Q: What does HSE06 on r2SCAN geometries give for an O atom (bonded to 2 In and 2 Zn; to 2 In and 1 Zn without the defect; 2.59 Å from the defect) at interstitial H (charge -1; as H on metal; nearest metals Zn at 1.7 Å, In at 1.9 Å, In at 2.8 Å, Zn at 3.0 Å and Zn at 3.2 Å) in amorphous In-Ga-Zn oxide (In:Ga:Zn = 3:1:2) (remark: such values missed their lab check; a learned potential made the glass; usually not the lowest form at this charge; includes a lasting rearrangement of the glass)?
A: The ¹⁷O C_Q is 2.88 MHz.

Q: What does ωB97M-V/SMD//B3LYP-D4 with no outer waters give for the aqueous conversion of [Ta(C2O4)(OH)4]⁻ (distorted octahedral, singlet, ligand bound by 2 carboxyl O) to [Ta(C2O4)(OH)4(H2O)]⁻ (pentagonal bipyramidal, singlet, ligand bound by 2 carboxyl O) (balanced by liquid water; ligand, in any protonation state: oxalate) (remark: not checked against measurements)?
A: The standard Gibbs energy change at 25 °C is 25.8 kJ mol⁻¹.

Q: What does RPBE ΔSCF on r2SCAN+rVV10 geometries give for a surface Ru atom (bonded to 6 Al and 4 Ru, and to I of the adsorbate; 0.1 Å above the adsorbate-free surface's top heavy atom; one of 6 alike) beside intact adsorbed HfI4 on bare RuAl(110) (coverage 1.00 per nm²) (remark: its lab check passed, but had no case like this; partly dissociated, with a bond stretched by over 18%)?
A: The ΔBE(Ru 3d5/2) vs. the substrate peak is -0.11 eV.

Q: What does scalar-relativistic MP2 give for the Ba + Ba system (two neutral atoms in free space) (lowest state found, referenced to the free atoms) (remark: not checked against measurements; less sure, as one determinant describes the pair poorly)?
A: The interatomic potential at 1.2 Å is 183.1 eV, the interatomic potential at 3 Å is 1.515 eV and the interatomic potential at 3.25 Å is 1.257 eV.

Task: estimate the RPBE//r2SCAN+rVV10 result for the reaction Ge2H6(g) + H* → GeH3* + GeH4(g) (exchange with a surface group; the molecule's Ge atom gives one of its own H atoms to the leaving group, and takes the surface's) at a surface Si atom that is rebonded to a step on H-covered Si(001)-2×1 with rebonded SB steps (4.73 nm² cell) (remark: not checked against measurements; the saddle covers only part of the step).
Answer: transition-state energy relative to the adsorbed state 1.40 eV, apparent activation energy (TS relative to the separated reactants) 1.66 eV, backward barrier from the adsorbed products 1.49 eV and overall energy barrier including desorption (largest rise from any state to a later one) 1.66 eV

Q: What does HSE06 give for polar o-ZrO₂ with 6.25% of the cations replaced by Nd and 1.56% of the O sites left vacant as compensation (relaxed lattice parameters and positions (zero stress), one Zr₃₀Nd₂O₆₃ SQS, no configurational averaging) (remark: not checked against measurements; 4f levels left out)?
A: The computed energy band gap (counting any defect levels) is 4.9 eV.

Q: What does ωB97M-V//PBE0-D3(BJ) give for the gas-phase reaction SiHCl3 → SiCl2 + HCl (remark: not checked against measurements)?
A: The enthalpy of activation at 298 K (one step) is 288.9 kJ mol⁻¹, the activation Gibbs energy ΔG‡ at 298 K and 1 bar for a single step is 283 kJ mol⁻¹, the activation Gibbs energy ΔG‡ at 500 K and 1 bar for a single step is 280 kJ mol⁻¹ and the activation Gibbs energy ΔG‡ at 700 K and 1 bar for a single step is 277 kJ mol⁻¹.

Task: estimate the B2GP-PLYP-D3(BJ)//ωB97X-D3(BJ) result for the gas-phase dissociation HfCp2Cl2 → HfCpCl2 + Cp (remark: not checked against measurements).
Answer: ΔE_diss(0 K) 4.18 eV

Q: What does ωB97M-V//ωB97X-D3(BJ) give for the gas-phase dissociative ionization e⁻ + WCl2Br2 → WClBr2 + Cl⁺ + 2 e⁻ (remark: not checked against measurements)?
A: The thermodynamic threshold (T = 0 K) is 16.82 eV.

Task: estimate the r2SCAN+rVV10 result for the etch step (*Ge)SiCl3 + *Ge-Cl → *Ge-*Ge + SiCl4(g), where the two that stay were already bonded before the step (SiCl4 leaving, with a neighbour's Cl; once the site has reacted with 2 HCl) on Cl-covered Si₀.₅Ge₀.₅(100) surface (2×1, 1 Cl on each dimer atom) (initial coordination shell of the reacting Si: 3 Cl at 2.03, 2.03 and 2.04 Å plus 1 Ge at 2.43 Å, scissile bond 2.43 Å, supercell area 1.22 nm²) (remark: this method missed its lab check on barriers; includes the strain of a crowded layer; may include the relief of strain in an etched pit; one random arrangement of the alloy).
Answer: backward barrier from the surface-bound products 0.92 eV

Task: estimate the ωB97X-D3(BJ) result for gaseous CF2 (name: difluorocarbene).
Answer: distance from the carbon centre to a ligand fluorine atom 1.303 Å and bond angle ∠(F–C–F) 105 degrees

Task: estimate the transition-state theory on r2SCAN+rVV10 result for the reaction N-H* + HfCp2Me2 → N-Hf(C5H5)2Me* + CH4 (HfCp2Me2 = bis(cyclopentadienyl)dimethylhafnium) on AlN(0001) with three NH₂ and one NH₃ per four surface Al atoms (1.00 nm² slab cell, gas phase at 10 Pa) (remark: this method missed its lab check on sticking probabilities; a higher saddle may lie on the way; an approximate top, which may be no true saddle; the polar slab has an unscreened field; the saddle may be that of another motion; with estimated vibrations).
Answer: log10 of the net turnover frequency in s⁻¹ at 150 °C, neglecting competing reactions -20.9, log10 of the net turnover frequency in s⁻¹ at 250 °C, neglecting competing reactions -17.2, log10 of the net turnover frequency in s⁻¹ at 350 °C, neglecting competing reactions -14.6 and log10 of the net turnover frequency in s⁻¹ at 450 °C, neglecting competing reactions -12.8

Task: estimate the ωB97M-V without VV10//ωB97X-D3(BJ) result for gaseous InHF2 (name: difluorohydridoindium).
Answer: permanent dipole moment 3.55 D

Task: estimate the ωB97M-V/SMD//B3LYP-D4 with no outer waters result for In(C₂H₇NO)₂(H₂O)₂³⁺ (aq) (distorted octahedral, singlet, ligand bound by 2 alcohol OH and 2 amine N, protonated at coordinated alcohol O ×2; ligand, in any protonation state: ethanolamine).
Answer: lowest Wiberg bond order from In to the ligand's amine N 0.41, highest Wiberg bond order from In to the ligand's amine N 0.42, lowest Wiberg bond order from In to the ligand's alcohol OH 0.28, highest Wiberg bond order from In to the ligand's alcohol OH 0.29, minimum indium–water Wiberg bond index 0.31 and In–H₂O Wiberg bond order (highest value) 0.32

Task: estimate the r2SCAN result for triplatinum tetroxide (space group #223) (structure optimized with r2SCAN).
Answer: vF (Fermi-surface average) 3.83 ×10⁵ m/s

Task: estimate the r2SCAN result for an O atom (bonded to 3 Ga; 3.00 Å from the defect) at an O vacancy (charge +2; the missing O was bonded to 1 In and 3 Ga; nearest metals In at 2.0 Å, Ga at 2.2 Å, Ga at 2.4 Å, Ga at 2.8 Å and Ga at 3.3 Å) in amorphous In-Ga-O with In:Ga = 1:5 (remark: not checked against measurements; a learned potential made the glass; includes a lasting rearrangement of the glass; without the cell's charged background, about 0.2 eV higher per unit of positive charge; with the core hole its sign may differ).
Answer: initial-state O 1s core-level shift (CLS) from the mean O binding energy in the defect-free film 0.52 eV and ΔEB(O 1s, initial state) with respect to the same site in the defect-free cell 0.41 eV

Q: What does r2SCAN give for mode I cleavage on (111) in tantalum(IV) carbide (space group #225) (complementary C- and Ta-terminated surfaces, initial interplanar distance 1.29 Å at the cleavage plane) (remark: not checked against measurements)?
A: The Griffith work of fracture after relaxation in a 1×1 in-plane cell (both fracture surfaces together) is 8.57 J/m2, the rigid W_sep (both faces together, unrelaxed) is 10.19 J/m2, the ideal cleavage strength (rigid separation) is 70.4 GPa, the separation δ at maximum traction is 0.67 Å and the unrelaxed cleavage energy per broken bond is 1.83 eV.

Task: estimate the PBE0-D3(BJ)//ωB97X-D3(BJ) result for the gas-phase dissociation SiH(OH)3 → Si(OH)3 + H (remark: not checked against measurements).
Answer: ΔE_diss(0 K) 3.90 eV

Q: What does scalar-relativistic ωB97M-V give for an isolated system of one neutral argon atom and one neutral nickel atom (collision: head-on, energy: CM frame, electronic state: lowest found) (remark: not checked against measurements)?
A: The distance of closest approach at 1 eV is 1.979 Å, the distance of closest approach at 3 eV is 1.676 Å, the distance of closest approach at 10 eV is 1.411 Å, the distance of closest approach at 30 eV is 1.171 Å, the distance of closest approach at 100 eV is 0.902 Å and the distance of closest approach at 300 eV is 0.693 Å.

Task: estimate the optB88-vdW on rev-vdW-DF2 geometries result for an ordered monolayer of the alkyne C6H10 (R-C≡CH → RCC* + ½ H2, R = butyl) on (110) face of bare tungsten (coverage 3.54 molecules nm⁻², 1 per surface cell) (remark: not checked against measurements).
Answer: per-molecule reaction energy ΔEr (from the uncoated surface and gaseous reactant, ΔEr < 0 favorable) -3.99 eV

Task: estimate the HSE06 result for NbRhSi (space group #62) (r2SCAN cell and atomic positions, with c > a > b).
Answer: G/A (ballistic) across (001) 0.130 ×10¹⁵ S/m², G/A (ballistic) across (100) 0.127 ×10¹⁵ S/m², G/A (ballistic) across (010) 0.157 ×10¹⁵ S/m², G/A (ballistic) across (110) 0.147 ×10¹⁵ S/m², G/A (ballistic) across (101) 0.127 ×10¹⁵ S/m² and G/A (ballistic) across (011) 0.154 ×10¹⁵ S/m²

Task: estimate the HSE06 result for Pb on Ga's site in β-Ga2O3 (space group C2/m) (on the 4i site with 6 O neighbours at a mean 2.00 Å, with the pure elements as reservoirs) (remark: not checked against measurements).
Answer: E_form (EF at midgap) 3.38 eV, most stable charge state with the Fermi level at midgap 1 e, formation energy at the VBM for charge state +1 1.27 eV and formation energy at the VBM for charge state -1 8.09 eV

Q: What does RPBE on r2SCAN geometries give for Al on Ti's site in amorphous Ti35Al15N50 (mean over sites) (remark: not checked against measurements; a learned potential made the glass; sites were chosen for an easy hop of the host's atom)?
A: The binding energy to a neighboring Ti vacancy (positive = attractive) is 0.07 eV.

Task: estimate the TASK on r2SCAN geometries result for Se-doped InP (F-43m, 6.25% of P sites substituted, 1.2×10²¹ cm⁻³) (periodically repeated neutral impurity, at the pure host's r2SCAN+rVV10 lattice constants, SOC not included) (remark: not checked against measurements).
Answer: VBM shift upon doping, with host-core alignment -0.114 eV, valence-band-edge spectral weight after doping 98 %, percentage contribution of selenium to the valence band maximum (VBM) 3.1 %, doping-induced conduction band edge shift (aligned at the host cores) -0.170 eV, fraction of spectral weight preserved at the conduction band edge 98 % and Se share of the CB edge 3.0 %

Q: What does ωB97X-D3(BJ) give for gaseous HfCp(NH2)3⁻ (doublet, anion of: triamido(cyclopentadienyl)hafnium) (remark: the ion is at best metastable)?
A: The lowest spin population (Hirshfeld) on an individual amido ligand is 0.03 and the highest Hirshfeld spin population of any NH2 group is 0.05.

Q: What does detailed balance with unit sticking on rev-vdW-DF2 give for SiH₂F₂ adsorbed on the Si-terminated (112) surface of tetragonal WSi₂ (remark: this method missed its lab check on binding energies)?
A: The base-10 logarithm of the desorption rate constant in s⁻¹ at 200 °C is 12.9, the base-10 logarithm of the desorption rate constant in s⁻¹ at 300 °C is 13.2 and the base-10 logarithm of the desorption rate constant in s⁻¹ at 400 °C is 13.3.

Q: What does r2SCAN+rVV10 give for polar orthorhombic (Pca21) Hf0.5Zr0.5O2 with Mg on 6.25% of the cation sites and compensating vacancies on 3.12% of the O sites ((001) film at +2% biaxial strain, one quasi-random Hf15Zr15Mg2O62 cell, single domain, axis 1 the long one and 3 along the polarization as counted from fluorite)?
A: The frozen-ion piezoelectric constant e33 is 0.50 C/m², the piezoelectric tensor component e33, internal-displacement contribution is -1.90 C/m² and the C33 at fixed internal atomic coordinates is 416 GPa.

Q: What does optB88-vdW//rev-vdW-DF2 give for SiI₃ loss from the ring (cyclo[CH(SiI₃)CHCHCHCH]* → (Cp)* + SiI₃*) on the Si-terminated (011) face of PtSi with axes b < a < c (remark: the same calculation in rev-vdW-DF2 missed its lab check)?
A: The activation energy from the adsorbed reactant is 1.26 eV and the Ea,app (from the gas-phase reactant) is -1.16 eV.

Q: What does LAK on r2SCAN geometries give for interstitial H (charge 0; as H on metal; nearest metals Zn at 1.7 Å, In at 1.8 Å, Zn at 2.7 Å, Ga at 3.3 Å and In at 3.4 Å) in amorphous InGaZnO_x (In/Ga/Zn molar ratio 1/1/2) (remark: not checked against measurements; a learned potential made the glass; the structure isn't a minimum in HSE06; this form is never the stable one in HSE06)?
A: The standard deviation of the full EPR spectrum due to In, Ga and H hyperfine splittings is 21.5 mT, the square root of the second central moment of the full EPR spectrum due to In, Ga and H hyperfine interactions without the nucleus contributing most is 16.0 mT and the spin participation ratio (as a fraction of a cell of about 160 atoms) is 0.071.

Task: estimate the r2SCAN+rVV10 result for a suspended 8-cation-layer-thick TiO₂ membrane cut parallel to the (100) plane of anatase (I41/amd) (2×1 slab model with a 72 Å² cross section, 2 NH₃ added to each of its two faces) (remark: not checked against measurements).
Answer: average bond length of 3-fold coordinated surface O 1.99 Å, average net atomic charge (Bader) of surface oxygen with 3 cation neighbors -1.23 e, ⟨dM–OH⟩ for 1-coordinate surface OH 1.88 Å and mean Bader charge qB of surface OH ligands bound to 1 metal centre -0.60 e

Task: estimate the rev-vdW-DF2//r2SCAN+rVV10 result for the reaction Al (second layer) + Si (top layer) → Al (top layer) + Si (second layer) (direct exchange between the top two layers; the two bonded atoms swap places directly, with no adatom or vacancy to help) on bare Si(001)-2×1 surface (lateral cell area of 2.36 nm²) (remark: not checked against measurements).
Answer: E_act 1.27 eV and reverse barrier relative to an intermediate state 1.64 eV

Q: What does HSE06 ΔSCF on r2SCAN geometries give for an O atom (neighbours Ga at 1.85 Å (which has 4 O), Zn at 2.10 Å (4 O), Zn at 2.14 Å (5 O), In at 2.22 Å (4 O); 2.32 Å from the defect) at an O vacancy (charge 0; the missing O was bonded to 2 In, 1 Ga and 1 Zn; nearest metals In at 2.0 Å, In at 2.1 Å, Ga at 2.4 Å, Zn at 2.4 Å and In at 3.2 Å) in InGaZnO₄ with an amorphous structure (remark: not checked against measurements; a learned potential made the glass)?
A: The XPS chemical shift ΔEb of the O 1s level relative to its mean in the defect-free film is 0.01 eV.